| Crystal | Symmetry | Functional | Reflectivity for light of wavelength 450 nm [%] | Reflectivity for light of wavelength 550 nm [%] | Reflectivity for light of wavelength 633 nm [%] | Reflectivity for light of wavelength 650 nm [%] |
|---|---|---|---|---|---|---|
| Ba2PtBiN | #123 | r2SCAN+rVV10 | 37 | 47 | 46 | 46 |
| SnSbTe3 | #11 | r2SCAN+rVV10 | 63 | 57 | 54 | 54 |
| Nb2NiB3 | #69 | r2SCAN | 49 | 50 | 50 | 50 |
| La8Zn2Ga | C2/m | r2SCAN | 66 | 69 | 67 | 67 |